Simulation summary

## Gd,Sc-codoped m-ZrO2 (P21/c), 3.12% Gd and 3.12% Sc per cation site, compensating V_O on 1.56% of O sites, no applied stress, one SQS realization with cell contents Zr30GdScO63
r²SCAN+rVV10 results
mean Bader charge of Gd: 2.20 e
mean Bader charge of Zr: 2.68 e
mean Bader charge of Sc: 2.09 e
mean Bader charge of O: -1.34 e

## Al [Fm-3m]
RPBE on rescaled r²SCAN geometries results
remark: not checked against measurements
bulk ballistic conductance per area at 300 K (along [10-1]): 1.44 ×10¹⁵ S/m²

## ZrN [Fm-3m], free-standing 0.78 nm diameter [100] nanowire, 18 atoms per repeat, as Zr9N9
DFT (r2SCAN) results
mean change in bond length on relaxing from the ideal cut: -1.5 %
largest distance between nuclei across the wire: 6.4 Å

## [In(C6H5N3)(H2O)5]³⁺(aq), octahedral, singlet, ligand bound by 1 ring N, protonated at ring N; ligand, in any protonation state: benzotriazole
B3LYP-D4/C-PCM with 12 explicit outer waters results
mean bond length from In to the ligand's ring N: 2.231 Å
mean bond length from In to water: 2.209 Å
number of hydrogen bonds donated to the outer waters: 11
number of hydrogen bonds accepted from the outer waters: 3

## third transition state in the aqueous cleavage of the Si-O bond of SiF3-OSi(OH)3 (a cluster model of SiO2) by two HF, 3 further explicit waters, etchant at 1 mol/L, its parts already together, associative path; at this point: H transfer
ωB97M-V/SMD//B3LYP-D4 results
Si-O Wiberg bond order (bond to the leaving group): 0.40
intrinsic atomic orbital charge on the central Si: 2.01 e
intrinsic atomic orbital charge on the leaving O: -0.91 e

## asymmetric 27.8° grain boundary (2 -8 7)/(-10 4 1) (Σ13) in fcc Rh
DFT (r2SCAN) results
excess volume per area: 0.25 Å
shortest Rh-Rh distance: 2.42 Å

## gas-phase dissociation Ge(iPr)Cl3⁻ → Ge(iPr)Cl2 + Cl⁻
ωB97M-V//ωB97X-D3(BJ) results
remark: not checked against measurements
dissociation energy at 0 K: 1.68 eV

## β-Si3N4(0001) with 6.0 NH2 and 6.0 NH per nm², Cl atom (bonded to Si; one of 2 alike) of intact adsorbed SiCl4, coverage 0.67 per nm²
HSE06 ΔSCF on r²SCAN+rVV10 geometries results
remark: its lab check passed, but had no case like this
core-level Cl 2p3/2 binding energy (from the vacuum level of the adsorbate-free surface, calibrated to one measured line): 203.59 eV